{"formula": "CoNiAgIr", "sg": "Pmm2", "case": "+0.5% uniaxial strain along [010]", "xc": "HSE06", "V/N [Å^3/atom]": 14.4}
{"formula": "Nb2W5", "sg": "R-3m", "case": "+1% biaxial strain in the (0001) plane", "xc": "AM05", "V/N [Å^3/atom]": 16.2}